Q: What does r2SCAN+D3(BJ) give for ordered HfS$_{1.25}$Te$_{0.75}$ in Pm, no. 6?
A: The lowest zone-center optical phonon frequency (negative if imaginary) is 17.35 cm⁻¹.

Q: What does r2SCAN give for CdSnAsSb in R3m, no. 160 (+3% axial strain in the [0001] direction)?
A: The V/N is 32.3 Å³ per atom.